First-principles data

Within harmonic transition-state theory on rev-vdW-DF2, SiH₃CH₃* ⟶ SiH₂CH₃* + H* on a 20.2 nm⁻² Rh-precovered, Si-terminated RhSi(011) surface (MnP type, b < a < c) (1.58 nm² cell) (remark: this method missed its lab check on clean surfaces' barriers; the saddle has no imaginary mode on a rigid slab; the saddle is mainly another motion than the bond's breaking; further bonds break past the saddle) is found to have a base-10 logarithm of the per-site reverse rate constant in s⁻¹ at 300 °C and unit coverages of -5.6 and a log10 of the reactive sticking coefficient at 300 °C of 0.0.

the reaction CH2C* → CHC* + H* on Al/Cu-terminated θ-CuAl2(101) was studied in harmonic transition-state theory on optB88-vdW//rev-vdW-DF2 (remark: the same calculation in rev-vdW-DF2 missed its lab check on barriers), where its base-10 logarithm of the per-site reverse rate constant in s⁻¹ at 300 °C and unit coverages equals 6.3.